monoclinic Ga2Al3N5 (C2/m, no. 12), neutral O interstitial, 40-atom cell, chemical potentials of the pure elements by PBEsol+D3 (remark: doubtful: it includes the strain energy of another functional's geometry) → defect formation energy 1.71 eV
hexagonal Pd2Ge (P-62m), Pb substituting for Pd (11-fold site), 8.33% Pb by PBEsol → density of states within about 0.4 eV of the Fermi level 0.325 states/eV per atom
monoclinic Pb6SnSSe6 (Cm, no. 8), neutral Pb monovacancy (site 4 of 6), supercell of 42 atoms by HSE06 → calculated widest gap near the Fermi level 0.630 eV, calculated gap between filled and empty levels 0.000 eV
SmBi2O4Cl (P4/mmm), Ge substituting for Bi, 1 in 8 by PBEsol → lattice constant a 3.846 Å, lattice constant c 8.863 Å, mean distance from the doped site to its 4 nearest neighbours 1.991 Å, change in volume per atom -1.863 %
orthorhombic Co2Ge (Pnma, no. 62) by HISS → calculated band gap 0.00 eV; vs expt.: Co2Ge (hexagonal, P63/mmc): band gap 0 eV (metallic, no gap)
tetragonal CrIr4 (I4/m, no. 87) by PBEsol → density of states within about 0.2 eV of the Fermi level 0.941 states/eV per atom, shear modulus (Hill average) 223.6 GPa, Young's modulus (Hill average) 557.8 GPa, elastic constant C11 637.5 GPa, elastic constant C12 196.4 GPa, elastic constant C13 267.0 GPa
trigonal Cd2Hg3ZnS6 (P3m1, no. 156), Cl incorporated on the S sublattice (site 5 of 6), on 1 of 24 sublattice sites by r²SCAN → calculated widest gap near the Fermi level 0.439 eV, calculated gap between filled and empty levels 0.000 eV
Heusler FeCo2Ge (Fm-3m), Al substituting for Co, 1 in 16 by PBEsol → density of states within about 0.4 eV of the Fermi level 1.081 states/eV per atom, spin polarisation near the Fermi level -65.66 %, net spin moment of the cell 41.5 μB, largest spin moment on one atom 2.804 μB
cubic Laves phase TiCr2, Ca incorporated on the Cr sublattice, on 1 of 16 sublattice sites by HSE06 → density of states within about 0.4 eV of the Fermi level 0.634 states/eV per atom
monoclinic KNaCd2BiSb (Cm, no. 8) by r²SCAN → density of states within about 0.4 eV of the Fermi level 0.086 states/eV per atom
Pt2NiCuAl6 (Cm), (010) surface, 8.3 Å film by GAM → work function 4.53 eV
PtPdAuBi (F-43m) by HSE12 (remark: doubtful) → density of states within about 0.4 eV of the Fermi level 0.288 states/eV per atom
orthorhombic Hf5NbRu6 (Immm, no. 71) by LDA → density of states within about 0.4 eV of the Fermi level 0.544 states/eV per atom
Cu2CrSe4, sheet by PBEsol → ionization energy 4.88 eV
hexagonal MnFe2Ni (P-6m2, no. 187) by r²SCAN (remark: doubtful) → volume 12.2 Å³/atom
trigonal HfCo2NiSi5 (P3m1, no. 156), neutral N interstitial, 36-atom cell, chemical potentials of the pure elements by MS0 (remark: doubtful: it includes the strain energy of another functional's geometry) → defect formation energy -1.08 eV
V2AlC MAX phase (P63/mmc, no. 194), Hf incorporated on the vanadium sublattice, on 1 of 16 sublattice sites by HSE06 → density of states within about 0.4 eV of the Fermi level 0.392 states/eV per atom
Eu2O3 (C2/m), Zr substituting for Eu (site 3 of 3), 1 in 12 by r²SCAN → density of states within about 0.4 eV of the Fermi level 0.500 states/eV per atom, spin polarisation near the Fermi level 100 %, net spin moment of the cell 67 μB, largest spin moment on one atom 6.106 μB
CaV2O6 (C2/c), (110) surface, 14.0 Å film by PBEsol → ionization energy 6.85 eV
rhombohedral Mo2GaC (R3m, no. 160), (11-20) slab, slab thickness = 4.5 Å by HSE06 → calculated band gap 0.00 eV; vs expt.: bulk Mo2GaC (MAX phase, P63/mmc): band gap 0 eV (a metal, no gap)
LuGe2TaO8 (I-4) by HSE06 → lattice constant a 4.843 Å, lattice constant c 10.60 Å
triclinic Cd4HgS2Se3 (P1, no. 1), neutral interstitial Hg, 30-atom cell, chemical potentials of the pure elements by r2SCAN+D4+SOC (remark: doubtful: it includes the strain energy of another functional's geometry) → defect formation energy 1.98 eV
monoclinic KMo2O2Cl7 (C2/c, no. 15), S incorporated on the Cl sublattice (site 4 of 4), on 1 of 14 sublattice sites by PBEsol0 → calculated widest gap near the Fermi level 3.141 eV, calculated gap between filled and empty levels 3.141 eV, net spin moment of the cell 3 μB, largest spin moment on one atom 0.455 μB
rhombohedral K3Au3As2 (R-3m, no. 166), neutral K monovacancy (14-fold site), 32-atom cell, chemical potentials of the pure elements by SevenNet-l3i5 (machine-learned potential) → defect formation energy 0.88 eV